| Formula | Symmetry | Theory | Result |
|---|---|---|---|
| Zr2V3Ir | R-3m | optB88-vdW | N(E) within ~0.2 eV of E_F 0.750 states/eV per atom |
| BaAuSi2Ge | I4mm | DFT (LDA) | E_f -0.48 eV/atom |